Computed values

Experiment gives AlAs (zincblende, F-43m) a bulk modulus of 77 GPa. When AlAs (space group Pa-3) is calculated with PBE+D3(BJ), the K_0 is 71 GPa.

We ran PET-MAD-S 1.6 (machine-learned potential) on InGaS2Te (space group Imm2) and found that its K_0 is 24 GPa.

We ran PET-MAD-S 1.6+D3(BJ) (machine-learned potential) on Hg2SeS (space group P-4m2) (on the lattice of Cd2SeS) and found that its K_0 is 61 GPa.

When Co3Cu5 (space group P2/m) is calculated with EAM (force field), the K_0 is 133 GPa.

We ran PET-OMat-S (machine-learned potential) on NiTiF6 (space group Fm-3m) (using the NiZrF6 cell parameters) and found that its K_0 is 45 GPa.

When TiHfGe2 (space group P-6m2) is calculated with PBEsol, the K_0 is 126 GPa.

As measured, WO3 (P21/c) has a bulk modulus of 27 GPa. When hexagonal tungsten trioxide (space group P6/mmm) is calculated with PBE, the K_0 is 178 GPa.

We ran PBE+D3(BJ) on InGaTe2 (space group P-6m2) and found that its K_0 is 25 GPa.

We ran PET-OMat-S (machine-learned potential) on HfWCN (space group P3m1) and found that its K_0 is 299 GPa.

When TiO2 (rutile, P42/mnm) is measured, the bulk modulus is 203 GPa (isothermal, pressure derivative assumed 4, static compression). When titanium dioxide (TiO2) (space group Fm-3m) (using the HfO2 cell parameters) is calculated with SevenNet-0 (machine-learned potential), the K_0 is 140 GPa.

In experiments on InSe (Fm-3m), the bulk modulus is 51.2 GPa (rock-salt, high-pressure phase, equation of state extrapolated to zero pressure, powder XRD). When rock-salt indium monoselenide (space group Fm-3m) is calculated with r2SCAN, the K_0 is 58 GPa.

We ran PET-OMat-S (machine-learned potential) on Ga2AlB3N6 (space group P3m1) and found that its K_0 is 235 GPa.